DD-r2SCAN predicts that a substitutional Li impurity at the Hf site in baddeleyite-type hafnium oxide (spin-polarized, total moment 0 μB at charge state -1 and 1 μB at charge state -2, not the lowest-energy structure but a metastable one at charge state -2) (remark: one charge is never the lowest (negative U)) has a trap level E$_{t}$ − E$_{v}$ (1-/2-) of 2.26 eV and a trap depth E$_{c}$ − E$_{t}$ (1-/2-) of 4.32 eV.